Simulation summary

With hybrid DFT (HSE06), we obtain for Ge5SSe3Te (R3m) a calculated electronic band gap of 0.50 eV.

Calculations on the Pt-Ag compound Pt3Ag5 (Cmmm) (+6.75% shear strain between [100] and [010]) with DFT (LDA) yield a calculated electronic band gap of 0.00 eV.

Calculations on Ga5Sb2AsTe3 (Pmm2) with DFT-PBEsol yield a calculated electronic band gap of 0.00 eV.

With GW (G₀W₀@r2SCAN), we obtain for MgCdSeTe (R3m) (+1% biaxial strain in the (10-10) plane) a calculated electronic band gap of 2.05 eV.

With hybrid DFT (HSE06), we obtain for the V-Al-Sn compound V6AlSn (P-3) a calculated electronic band gap of 0.00 eV.

Calculations on magnesium tin sulfide (Mg4Sn3S7) (Imm2) (at 2 GPa) with TM (remark: doubtful: the gap is so narrow that the bands may be crossed or inverted) yield a calculated electronic band gap of 0.14 eV.

Calculations on C14H14Cl2HgN2O (P-1) with rVV10 (remark: doubtful: the cell isn't fully relaxed) yield a calculated electronic band gap of 1.95 eV.

Calculations on HgCN2 (P2_1/c) (at 4 GPa) with optB88-vdW yield a calculated electronic band gap of 1.96 eV.